First-principles data

Within r²SCAN+rVV10//rev-vdW-DF2, F atom transfer from adsorbed SiCl<sub>2</sub>F to the Si-terminated NbSi<sub>2</sub>(10-12) surface, leaving SiCl<sub>2</sub>* (remark: not checked against measurements) is found to have a reaction energy with each species adsorbed separately of 0.08 eV.
Within rev-vdW-DF2//r²SCAN+rVV10, the etch step Cl2(g) → 2 Cl (each on 1 Si) (Cl2 breaking its Cl-Cl bond) on clean Si(100)-p(2×2) with buckled dimers (1.18 nm^2 surface supercell) (remark: not checked against measurements) is found to have a reaction energy relative to the separated reactants of -4.94 eV and a reaction energy ΔE = E(product) − E(separated reactants), most favorable site found of -4.89 eV.
Within optB88-vdW//rev-vdW-DF2, the surface reaction CH<sub>3</sub>C_ads → CH<sub>3</sub>_ads + C<sub>ads</sub> at the Co/Si-terminated (100) surface of CoSi (remark: not checked against measurements; the surface itself rearranges) is found to have a reaction energy with each species adsorbed separately of 0.90 eV.
Within HSE06-D3(BJ)//r²SCAN+rVV10, the reaction O-H* + Hf(NMe2)4 → O-Hf(NMe2)3* + HNMe2 (Hf(NMe2)4 = tetrakis(dimethylamido)hafnium) at a full inhibitor layer of methanethiol (bound by MeSH + OH* → CH3S* + H2O; 3.3 per nm²) on OH-terminated amorphous HfO<sub>2</sub> (6.7 OH nm⁻²) (simulation cell cross-section 1.19 nm²) (remark: not checked against measurements; one patch of a glass that a learned potential made) is found to have a reaction energy from the separated reactants to the adsorbed products of -1.83 eV and a reaction energy including product desorption, relative to the separated reactants of -1.36 eV.
the reaction MoHCp2* → MoH(Cp)* + (Cp)* on Mo(111) was studied in optB88-vdW//rev-vdW-DF2 (remark: this method puts whole depositions too far uphill), where its reaction energy with each species adsorbed separately equals -0.66 eV.
Within r²SCAN+rVV10//rev-vdW-DF2, Ir(CH<sub>2</sub>CHCH<sub>2</sub>)(CO)* → Ir(CO)* + CH<sub>2</sub>CHCH<sub>2</sub>* on Ir(211) (remark: this method puts whole depositions too far uphill) is found to have a reaction energy with each species adsorbed separately of -0.48 eV.
Within rev-vdW-DF2, the reaction cyclo[CH2CHCHCHCHCHCHCH]* → cyclo[CCHCH2CHCHCHCHCH]* + H* on Al-terminated θ-CuAl2(001) (remark: not checked against measurements) is found to have a reaction energy with each species adsorbed separately of 0.45 eV.
Within rev-vdW-DF2//r²SCAN+rVV10, the reaction O-H* + SiMe2(NMe2)2 → O-SiMe2(NMe2)* + HNMe2 (SiMe2(NMe2)2 = bis(dimethylamino)dimethylsilane) on amorphous-like RuO<sub>2</sub> layer on Ru(0001) with 3.8 surface OH per nm² (modelling Ru's native oxide) (simulation cell cross-section 1.57 nm²) (remark: not checked against measurements; its electronic state is in doubt; one patch of a glass that a learned potential made; the gaseous product is hardly bound there) is found to have a reaction energy from the separated reactants to the adsorbed products of -0.79 eV.
The reaction MoF6 → MoF5* + F* at a full inhibitor layer of trimethoxy(propyl)silane (bound by Si(nPr)(OMe)3 + H* → SiC5H13O2* + CH4O; 2.8 per nm²), less one molecule per cell, on OH-terminated amorphous SiO<sub>2</sub> (4.1 OH nm⁻²) (simulation cell cross-section 1.45 nm²) was studied in rev-vdW-DF2//r²SCAN+rVV10 (remark: not checked against measurements; a product has no bond to the surface, and might desorb; one patch of a glass that a learned potential made; the slab has a lower form), where its reaction energy from the separated reactants to the adsorbed products equals -1.12 eV.
The reaction nPrCOOH → C4H7O2* + H* (by O-H scission; nPrCOOH = butanoic acid) on OH-terminated amorphous Al<sub>2</sub>O<sub>3</sub> (7.2 OH nm⁻²) (simulation cell cross-section 1.11 nm²) was studied in r²SCAN+rVV10 (remark: not checked against measurements; one patch of a glass that a learned potential made; the slab has a lower form), where its energy of the adsorbed products relative to the separated reactants, with surface annealing equals -1.51 eV.
The reaction Cl* + H* → HCl(g) (recombinative desorption) at the two atoms of one dimer (Ge-Cl and Ge-H) on otherwise Cl-covered Si(001)-2×1 (2.36 nm² cell) was studied in RPBE//r²SCAN+rVV10 (remark: not checked against measurements), where its overall reaction energy, products separated equals 1.35 eV, its ΔE<sub>rxn</sub> (adsorbed products, before desorption) equals 1.32 eV and its energy cost of desorbing the gaseous product from the surface equals 0.03 eV.
Within rev-vdW-DF2, breakdown of Al(CH<sub>2</sub>CHCH<sub>2</sub>)(CH<sub>3</sub>) already adsorbed on Al/Ni-terminated NiAl(110) into Al(CH<sub>3</sub>)* and CH<sub>2</sub>CHCH<sub>2</sub>* (remark: this method puts whole depositions too far uphill) is found to have a reaction energy with each species adsorbed separately of 0.00 eV.